First-principles data

Task: estimate the ωB97M-V/SMD//B3LYP-D4 with no outer waters result for AsO3(C2H3O2)²⁻ (aq) (tetrahedral, singlet, ligand bound by 1 carboxyl O; ligand, in any protonation state: acetate).
Answer: net atomic charge of arsenic from intrinsic atomic orbitals 2.05 e, q_IAO(OAc) -0.63 e and average net charge per oxo ligand from IAO population analysis -1.14 e